* monoclinic La₃Ir₃Ga₂ in No. 11, neutral Ga-on-Ir antisite (8-fold site), periodic cell with 32 atoms: r2SCAN+SOC near-Fermi-level density of states (DOS, window half-width ≈ 0.4 eV) 0.628 states/eV per atom
* LaPd in P21/m: LAK near-Fermi-level density of states (DOS, window half-width ≈ 0.4 eV) 0.746 states/eV per atom
* Nb₆Ni₇, (101̄1)-oriented film, thickness of about 8 Å, with substitution of the outermost Nb by Ti: DFT-PBEsol near-Fermi-level density of states (DOS, window half-width ≈ 0.2 eV) 1.234 states/eV per atom
* tetragonal TaP in No. 109, Te substituting for P, 1 of 18 replaced: DFT (LDA) (remark: doubtful: it includes the strain energy of another functional's geometry) substitution energy 3.05 eV
* monoclinic ordered Ge₃.₅Si₃.₅C in No. 8, neutral Ge monovacancy (site 3 of 7), periodic cell with 32 atoms: DFT-PBEsol (remark: doubtful: it relaxed to a cell whose proportions differ from the given one's by over 8%) calculated energy separation between the highest filled and lowest empty states 0.000 eV
* LaVN2 in P31, O substituting for N, 1 in 18: DFT (r2SCAN) substitution energy -2.03 eV
* Ga3Al3PAs5 in Pmm2, Zn substituting for Ga (next to 3 As and 1 P), 1 in 6: hybrid DFT (HSE06) substitution energy 1.20 eV
* 4Hb-TaS2 in P63/mmc: DFT-PBEsol near-Fermi-level density of states (DOS, window half-width ≈ 0.4 eV) 0.515 states/eV per atom
* trigonal LaAu₂AgAl₂ in No. 164: PET-OMAD-S (machine-learned potential) modulus of rigidity (Hill average) 35.08 GPa, isotropic Young's modulus in the Voigt–Reuss–Hill (VRH) scheme 93.37 GPa, C11 161.5 GPa, C12 80.84 GPa, C13 63.22 GPa, C33 112.1 GPa
* rhombohedral Hf₂Zr₅C₇ in No. 166, neutral Hf monovacancy, periodic cell with 42 atoms: HSEsol near-Fermi-level density of states (DOS, window half-width ≈ 0.4 eV) 0.215 states/eV per atom
* Hf₂TaS₃Te₃, Bi substituting for Te (site 2 of 3) in a sheet, 1 of 9 replaced: DFT-PBEsol (remark: doubtful) work function φ 4.56 eV
* BaMn2Ge2 in I4/mmm, Cs substituting for Ba, 1 in 5: DFT-PBEsol substitution energy 2.05 eV